Computed values

formula  symmetry  functional  net magnetic moment μ [μB per atom]
trigonal B4 Tl2 Zr3  P-3m1  r²SCAN+rVV10  0.08
tetragonal N5 Sc4 Zr1  I4/m  r2SCAN  0.00
monoclinic As4 Sc8 Se6 Sr1  P2/m  r2SCAN  0.00
tetragonal Al2 Cu1 O4  I4_1/amd  r²SCAN+U+rVV10  0.00